Simulation summary

Within harmonic transition-state theory on rev-vdW-DF2, the reaction Al(acac)(CH3)* → Al(acac)* + CH3* on Al/Cu-terminated η2-CuAl(001) (axes b < c < a) (acac: acetylacetonate) (remark: this method missed its lab check on barriers; the barrier may be too low, as DFT didn't follow the whole path; a much lower path may exist) is found to have a lg(k_fwd/s⁻¹) at 200 °C of -5.0, a lg(k_fwd/s⁻¹) at 300 °C of -1.7, a lg(k_fwd/s⁻¹) at 400 °C of 0.6 and a log10 of the reverse rate constant in s⁻¹ at 300 °C, per site at unit coverages of 3.4.

Rh(hfac)(CO)2(ads) → Rh(CF3C(O)CC(CF3)O)(CO)2(ads) + H(ads) on Rh(111) bearing 7.6 O atoms per square nanometre (1.57 nm² cell, hfac: hexafluoroacetylacetonate) was studied in harmonic transition-state theory on optB88-vdW//rev-vdW-DF2 (remark: the same calculation in rev-vdW-DF2 missed its lab check on clean surfaces' barriers; the layer rearranges into a higher form than its reference, and a lower one may exist; the layer has a lower arrangement that the search missed; the barrier may be too high, as the path starts above the reactants' lowest state; the surface itself rearranges; the search may have missed a lower arrangement of the layer; may be too fast, as any rise to the separated fragments isn't counted), where its lg(k_fwd/s⁻¹) at 200 °C equals -13.5, its lg(k_fwd/s⁻¹) at 300 °C equals -9.0 and its lg(k_fwd/s⁻¹) at 400 °C equals -5.8.